HSE06 on r2SCAN geometries gives a Zn atom (with a share of the trapped electrons; neighbours O at 1.94, 2.01 and 2.22 Å; nearest metal Zn at 2.32 Å; 2.02 Å from the defect) at an O vacancy holding one H (charge -1; as H on metal; the missing O was bonded to 5 Zn; nearest metals Zn at 2.0 Å, Zn at 2.0 Å, Zn at 2.2 Å, Zn at 2.4 Å and Zn at 2.5 Å) in amorphous GaZnO_x (Ga/Zn = 1/5) (remark: such values missed their lab check; a learned potential made the glass; it may ionize in a larger cell; metals trap two of the electrons, and in HSE06 such forms are almost never as stable as charge +1) a ⁶⁷Zn C_Q of 25.3 MHz and an EFG asymmetry parameter η of 0.70. HSE06 on r2SCAN geometries predicts that a Zn atom (bonded to 4 O at 1.97 to 2.04 Å) in amorphous InZnO_x (In/Zn = 1/5) (quenched, defect-free, sample ID 3) (remark: such values missed their lab check; a learned potential made the glass) has a ⁶⁷Zn C_Q of 20.6 MHz. HSE06 on r2SCAN geometries predicts that a Zn atom (bonded to 4 O; to 5 O without the defect; 3.84 Å from the defect) at an O vacancy (charge +2; the missing O was bonded to 2 In and 2 Zn; nearest metals Zn at 1.7 Å, In at 2.2 Å, In at 2.3 Å, Zn at 2.9 Å and Zn at 3.2 Å) in amorphous InZnO_x (In/Zn = 1/2) (remark: such values missed their lab check; a learned potential made the glass) has a ⁶⁷Zn C_Q of 25.6 MHz. r²SCAN gives a Zn atom (bonded to 2 O; to 3 O without the defect; 1.44 Å from the defect) at an O vacancy (charge 0; the missing O was bonded to 4 Zn; nearest metals Zn at 1.4 Å, Zn at 1.4 Å, Zn at 1.7 Å, Zn at 3.1 Å and Zn at 3.4 Å) in amorphous GaZnO_x (Ga/Zn = 1/2) (remark: such values missed their lab check; a learned potential made the glass) a ⁶⁷Zn C_Q of 40.0 MHz and an EFG asymmetry parameter η of 0.46.